Computed values

Formula; Case; Method; Remark; ⟨d⟩ of the stretching bonds [Å]; Cartesian interatomic force constant along the bond [eV/Å²]
α-cristobalite SiO2(101) surface with 4.9 single silanol groups per nm²; band of the O-H stretch of OH bonded to Zr (one mode per cell) at the reacting site after the step Zr-O-H* + Hf(NMe2)4 → Zr-O-Hf(NMe2)3* + HNMe2 (earlier: ZrCl4 binds at O-H and loses Cl as HCl, then H2O replaces the grafted group's Cl with OH, releasing HCl (three times)), 1.6 nm² cell; r2SCAN+rVV10; the product may have lower forms; 0.959; 50.9